Computed values

Ga-Zn-O in the amorphous phase (Ga:Zn at. ratio 1:2), Ga atom (neighbours O at 1.86, 1.99, 1.99 and 2.17 Å; H at 1.63 Å; nearest metal Zn at 2.91 Å; 1.63 Å from the defect) at interstitial H (charge -1; as H on metal; nearest metals Ga at 1.6 Å, Zn at 1.8 Å, Zn at 2.8 Å, Ga at 2.9 Å and Ga at 2.9 Å) by LAK ΔSCF on r2SCAN geometries (remark: not checked against measurements; a learned potential made the glass; usually not the lowest form at this charge; without the cell's charged background, about 0.2 eV higher per unit of positive charge) -> core-level Ga 2p binding-energy shift (relative to its element's mean in the defect-free film) 0.03 eV
amorphous Ga2O3, Ga atom (with a share of the trapped electrons; neighbours O at 1.93, 1.96 and 2.09 Å; nearest metal Ga at 2.57 Å; 3.83 Å from the defect) at an O vacancy holding one H (charge -1; as H on metal; the missing O was bonded to 3 Ga; nearest metals Ga at 1.8 Å, Ga at 1.9 Å, Ga at 2.4 Å, Ga at 3.3 Å and Ga at 3.6 Å) by HSE06 ΔSCF on r2SCAN geometries (remark: not checked against measurements; a learned potential made the glass; metals trap two of the electrons, and in HSE06 such forms are almost never as stable as charge +1; without the cell's charged background, about 0.2 eV higher per unit of positive charge) -> core-level Ga 2p binding-energy shift (relative to its element's mean in the defect-free film) -1.44 eV
In-Ga-O in the amorphous phase (In:Ga at. ratio 1:1), Ga atom (neighbours O at 1.83, 1.86 and 1.89 Å; H at 1.58 Å; nearest metal Ga at 2.90 Å; 1.58 Å from the defect) at an O vacancy holding two H (charge +2; as one H on metal and a hydroxyl; the missing O was bonded to 1 In and 2 Ga; nearest metals Ga at 1.6 Å, In at 2.1 Å, Ga at 2.7 Å, Ga at 3.0 Å and In at 3.2 Å) by LAK ΔSCF on r2SCAN geometries (remark: not checked against measurements; a learned potential made the glass; without the cell's charged background, about 0.2 eV higher per unit of positive charge) -> core-level Ga 2p binding-energy shift (relative to its element's mean in the defect-free film) 0.19 eV
amorphous indium gallium zinc oxide with an atomic ratio of In:Ga:Zn = 1:2:1, Ga atom (neighbours O at 1.81, 1.81 and 1.91 Å; H at 1.60 Å; nearest metal Zn at 2.72 Å; 1.6 Å from the defect) at an O vacancy holding two H (charge 0; as two H on metals; the missing O was bonded to 1 In, 2 Ga and 1 Zn; nearest metals Ga at 1.8 Å, Ga at 2.1 Å, In at 2.1 Å, Zn at 2.6 Å and Zn at 3.6 Å) by LAK ΔSCF on r2SCAN geometries (remark: not checked against measurements; a learned potential made the glass) -> core-level Ga 2p binding-energy shift (relative to its element's mean in the defect-free film) -0.05 eV
a-InGaZnO4 (cooling rate 3 K/ps), Ga atom (with a share of the trapped electrons; neighbours O at 1.84, 1.89 and 1.99 Å; nearest metal In at 2.81 Å; 1.64 Å from the defect) at an O vacancy (charge 0; the missing O was bonded to 2 In and 1 Ga; nearest metals Ga at 1.6 Å, In at 1.8 Å, In at 2.4 Å, Ga at 3.3 Å and Zn at 3.4 Å) by HSE06 ΔSCF on r2SCAN geometries (remark: not checked against measurements; a learned potential made the glass) -> core-level Ga 2p binding-energy shift (relative to its element's mean in the defect-free film) -0.49 eV
amorphous indium gallium zinc oxide with an atomic ratio of In:Ga:Zn = 1:3:6, Ga atom (neighbours O at 1.78, 1.80 and 1.85 Å; H at 1.78 Å; nearest metal Zn at 3.04 Å; 1.78 Å from the defect) at an O vacancy holding one H (charge -1; as H on metal; the missing O was bonded to 1 Ga and 3 Zn; nearest metals Ga at 1.8 Å, Zn at 1.9 Å, Zn at 2.2 Å, Zn at 2.6 Å and Zn at 3.3 Å) by HSE06 ΔSCF on r2SCAN geometries (remark: not checked against measurements; a learned potential made the glass; metals trap two of the electrons, and in HSE06 such forms are almost never as stable as charge +1; without the cell's charged background, about 0.2 eV higher per unit of positive charge) -> core-level Ga 2p binding-energy shift (relative to its element's mean in the defect-free film) 0.53 eV
cubic gallium monophosphide, oxygen atom occupying a phosphorus lattice site, charge -1, atom: Ga with 1 O at 2.07 Å, 2 P at 2.47 Å and 1 Ga at 2.65 Å, 2.1 Å from the defect by r2SCAN ΔSCF (remark: such values missed their lab check, which had only other elements) -> core-level Ga 2p binding-energy shift (relative to the perfect crystal) -0.47 eV, initial-state part of the Ga 2p shift (relative to the perfect crystal) -0.52 eV, final-state (screening) part of the Ga 2p shift (relative to the perfect crystal) 0.05 eV
In-Ga-O in the amorphous phase (In:Ga at. ratio 1:2), Ga atom (neighbours O at 1.80, 1.83, 1.87 and 1.92 Å; nearest metal Ga at 2.93 Å; 1.91 Å from the defect) at an O vacancy (charge +2; the missing O was bonded to 1 In and 2 Ga; nearest metals Ga at 1.7 Å, Ga at 1.9 Å, In at 2.2 Å, In at 3.2 Å and Ga at 3.5 Å) by r2SCAN ΔSCF (remark: not checked against measurements; a learned potential made the glass; without the cell's charged background, about 0.2 eV higher per unit of positive charge) -> core-level Ga 2p binding-energy shift (relative to its element's mean in the defect-free film) 0.34 eV